Simulation summary

LAK on r2SCAN geometries run on a-In-Ga-O (cation ratio In:Ga = 1:2), O atom (bonded to 2 In and 1 Ga; 3.72 Å from the defect) at an O vacancy (charge 0; the missing O was bonded to 1 In and 2 Ga; nearest metals In at 1.7 Å, Ga at 1.8 Å, Ga at 2.8 Å, Ga at 3.1 Å and In at 3.3 Å) (remark: such values missed their lab check; a learned potential made the glass; includes a lasting rearrangement of the glass) finished: ¹⁷O NMR quadrupolar coupling parameter C_Q = 5.39 MHz
HSE06 run on zinc-blende GaP (F-43m), Si on Ga's site next to a vacancy of Ga, in its lowest form at each charge (remark: not checked against measurements) finished: relaxation volume for q = -2, E_F at the VBM = -17.2 Å³, relaxation volume of the defect with charge -2, electron chemical potential at the CBM = -10.7 Å³, biaxial strain coefficient of the defect formation energy ((001) plane, tensile positive), lowest value over all orientations, charge state -2, Fermi energy at the valence-band edge = 92 meV/%, max. slope of formation energy vs. (001) biaxial tensile strain across orientational variants of the defect, q = -2, E_F = VBM = 115 meV/%, strain sensitivity of the defect formation energy under [110] uniaxial tensile stress, signed minimum over orientations (q = -2, Fermi level at VBM) = 38 meV/%, maximum strain derivative of the defect formation energy over orientations, uniaxial tension along [110], charge state -2, Fermi level at the VBM = 57 meV/%